Simulation summary

r2SCAN run on Ba2SrBiO6 (P21/c) finished: bulk elastic modulus = 91 GPa
r2SCAN run on YHfCo4 (F-43m, cubic) finished: formation energy = -0.1 eV/atom
r2SCAN+rVV10 run on C12H16B2CaO6 (P-1, triclinic) finished: electron effective mass m* = 2.20 m_0
r2SCAN run on PdAu2Sn2Sb2 (C2/m, monoclinic) finished: electronic density of states N(E_F) with SO coupling = 0.43 per eV per atom
r2SCAN run on BaNiHfS3 (P21/m, monoclinic) finished: mean net atomic charge of Ba from Bader analysis = 1.42 e, mean net atomic charge of Ni from Bader analysis = 0.23 e, mean net atomic charge of Hf from Bader analysis = 2.08 e, mean net atomic charge of S from Bader analysis = -1.25 e
r2SCAN+U run on BaLuFe4O7 (P21, monoclinic) finished: B/G ratio = 3.06, longitudinal sound velocity = 5.34 km/s, v_t = 2.55 km/s, v_m = 2.87 km/s, Debye temperature (Θ_D) = 357 K, κ_L,min = 1.0 W/m-K
r2SCAN+rVV10 run on TaV3Te8 (P-6m2, hexagonal) finished: free-carrier plasma frequency = 1.50 eV, r.m.s. Fermi speed = 2.76 ×10⁵ m/s, ρ·λ = 67.3 ×10⁻¹⁶ Ω m², lowest plasma frequency ω_p = 1.37 eV, ω_p,max = 1.56 eV, product of bulk resistivity and mean free path (ρ_0λ) along the optimal axis = 57.9 ×10⁻¹⁶ Ω m²
r2SCAN run on KH2AsO4 (potassium dihydrogen arsenate) (I-42d, tetragonal) finished: As 4p PDOS per atom integrated over occupied states = 1.2, band center ε_4p − E_VBM of occupied As states = -4.05 eV, O 2p PDOS per atom integrated over occupied states = 5.0, band center ε_2p − E_VBM of occupied O states = -1.82 eV
r2SCAN+U run on Ra2Cu2AmNbO8 (P4/mmm, tetragonal) finished: average Bader volume of Ra = 24.5 Å³, average Bader volume of Cu = 10.4 Å³, average Bader volume of Am = 16.1 Å³, average Bader volume of Nb = 8.7 Å³, average Bader volume of O = 12.4 Å³
r2SCAN run on Ni5GaSi (P4/mmm, tetragonal) finished: mean net atomic charge of Ni from Bader analysis = -0.21 e, mean net atomic charge of Ga from Bader analysis = 0.43 e, mean net atomic charge of Si from Bader analysis = 0.63 e
r2SCAN+rVV10 run on Tl2AgNbS4 (Fddd, orthorhombic) finished: energy above hull (E_hull) = 11 meV per atom, E_coh = 4.06 eV/atom, density ρ = 5.77 g/cm^3, E_form (SOC) = -0.653 eV/atom
r2SCAN run on Ca3Al5 (P63/mmc, hexagonal) finished: interband ε_2 at 0.5 eV = 49, interband ε_2 at 0.75 eV = 47, interband ε_2 at 1 eV = 41, interband ε_2 at 1.25 eV = 31, interband ε_2 at 1.5 eV = 22, interband ε_2 at 2 eV = 21
r2SCAN run on Pt2RhS4 (Imma, orthorhombic) finished: maximum ρλ over the transport axes = 24.8 ×10⁻¹⁶ Ω m²
r2SCAN+U run on Ni2As2O7 (P1) finished: theoretical slope of the minimum direct gap vs. ln(V/V_0) = -0.51 eV, relative change in magnetic moment per unit volumetric strain, (dM/M)/(dV/V) = 0.03, bulk modulus B = 119 GPa
r2SCAN+U run on LaU2O6 (P21) finished: cell volume per atom = 14 Å^3/atom
r2SCAN+U run on Co3Pa(BO3)4 (C2, monoclinic) finished: density-of-states mass of conduction electrons = 21 m_0, conduction band effective density of states N_c at 300 K = 2.3e+21 per cm³, gap to the next-higher conduction band in the same spin channel = 0.15 eV, hole effective mass m_h* = 7.3 m_0, hole density-of-states effective mass = 7.3 m_0, N_V (300 K) = 5e+20 per cm³
r2SCAN run on Sc3Hf (Imm2) finished: magnetic moment = 0.3 μB per atom
r2SCAN run on Nb2FeSi2 (C2/m, monoclinic) finished: bulk elastic modulus = 190 GPa
r2SCAN run on TiPd4Pt3 (Immm, orthorhombic) finished: ε_1 at 633 nm = -16, imaginary relative permittivity (2nk) at 633 nm = 33
r2SCAN run on NbRhGe (Pnma, orthorhombic) finished: DOS at the Fermi level = 0.20 per eV per atom
r2SCAN run on Ba3Ag4Ga4 (Immm, orthorhombic) finished: formation energy = -0.3 eV/atom
r2SCAN run on TaNb2Ru (P4/mmm, tetragonal) finished: bare intraband plasma frequency ħω_p = 5.59 eV, smallest eigenvalue of the unscreened plasma frequency tensor = 4.80 eV, lowest plasmon excitation energy = 14.45 eV, −ε_1/ε_2 at 633 nm = 0.10, percentage of solar radiation absorbed by an opaque slab = 35 %, VLT (10 nm film) = 17 %
r2SCAN+rVV10 run on RbLaZnTe3 (Cmcm, orthorhombic) finished: La quadrupolar coupling constant C_Q (absolute value) = 20.3 MHz, highest-frequency La NQR line = 4.34 MHz, V_zz at the Zn nucleus = -3.42 ×10²¹ V/m², asymmetry parameter of the electric field gradient at Zn = 0.36, Zn quadrupolar coupling constant C_Q (absolute value) = 10.1 MHz, highest-frequency Zn NQR line = 2.95 MHz
r2SCAN+U+rVV10 run on KNa2CrBr6 (R3) finished: local magnetic moment on Cr = 2.92 μB
HSE06 run on MnVO4 (C2/m, monoclinic) finished: theoretical E_g (direct) = 3.05 eV
r2SCAN+rVV10 run on CdInPS (R3m) finished: energy above hull (E_hull) = 12 meV per atom, E_coh = 3.21 eV/atom, density ρ = 4.76 g/cm^3
r2SCAN+rVV10 shifted to the HSE06 gap run on CsRb2Pb2Br7 (C2/m, monoclinic) finished: index of refraction at 589 nm almost perpendicular to the ab-plane = 2.01, refractive index along the b axis at 589 nm = 2.13, n (λ = 589 nm, E at 6° to a) = 2.13
HSE06 run on CdHF3 (P21/c, monoclinic) finished: theoretical band gap = 6.1 eV
r2SCAN run on LaY2Al3 (P4/mmm) finished: nearest-neighbour bond length d(Y–Al) = 3.11 Å, nearest-neighbour bond length d(La–Al) = 3.31 Å
r2SCAN+rVV10 run on C14H12InN5O8 (Aea2, orthorhombic) finished: theoretical band gap = 3.1 eV
r2SCAN+rVV10 run on Co3PtTe8 (C2/m, monoclinic) finished: optical reflectivity R at 450 nm = 49 %, optical reflectivity R at 550 nm = 56 %, optical reflectivity R at 633 nm = 53 %, optical reflectivity R at 650 nm = 53 %
r2SCAN run on Sc8As3PSe4 (R-3m, rhombohedral) finished: mean net atomic charge of Sc from Bader analysis = 1.65 e, mean net atomic charge of As from Bader analysis = -1.82 e, mean net atomic charge of P from Bader analysis = -1.96 e, mean net atomic charge of Se from Bader analysis = -1.44 e